rhombohedral TiIn$_2$CaO$_6$ (R3, no. 146), pressurized to 9 GPa / HSE06+BSE / energy of the lowest bright exciton: 4.122 eV / refractive index at 589 nm with excitons: 2.239
Sn2HfSiO6 (R3), -2% biaxial strain in the (0001) plane / G0W0+BSE / energy of the lowest bright exciton: 4.389 eV / refractive index at 589 nm with excitons: 2.170